First-principles data

Q: What does r2SCAN meta-GGA give for Pt on Zn's site in ZnInGaO4 (space group R3m)?
A: The distance from the Pt atom to its nearest neighbour, O (charge 0) is 2.04 Å and the displacement of the Pt atom from the lattice site (charge 0) is 0.51 Å.

Q: What does DD-RSH-CAM give for a Pt dopant on a Zr site in monoclinic zirconium dioxide (space group P2_1/c)?
A: The distance from the Pt atom to its nearest neighbour, O (charge -2) is 1.97 Å, the displacement of the Pt atom from the lattice site (charge -2) is 0.86 Å, the distance from the Pt atom to its nearest neighbour, O (charge -4) is 1.92 Å and the displacement of the Pt atom from the lattice site (charge -4) is 1.43 Å.

Q: What does HSE06 hybrid DFT give for the Pt interstitial in rutile titania (space group P4_2/mnm) (remark: this charge state isn't settled)?
A: The distance from the Pt atom to its nearest neighbour, O (charge +4) is 1.95 Å and the distance from the Pt atom to its nearest neighbour, O (charge +2) is 1.96 Å.

Task: estimate the HSE06 hybrid DFT result for a Pt dopant on a Zn site in wurtzite zinc(II) oxide.
Answer: distance from the Pt atom to its nearest neighbour, O (charge -1) 2.02 Å and displacement of the Pt atom from the lattice site (charge -1) 0.81 Å

Q: What does r2SCAN meta-GGA give for a Pt dopant on an Y site in cubic yttria (Wyckoff position 24d, coordinated by 6 O at an average distance of 2.28 Å)?
A: The distance from the Pt atom to its nearest neighbour, O (charge +3) is 1.93 Å, the displacement of the Pt atom from the lattice site (charge +3) is 0.02 Å, the distance from the Pt atom to its nearest neighbour, O (charge -1) is 2.01 Å, the displacement of the Pt atom from the lattice site (charge -1) is 0.86 Å, the distance from the Pt atom to its nearest neighbour, O (charge -3) is 2.02 Å and the displacement of the Pt atom from the lattice site (charge -3) is 1.30 Å.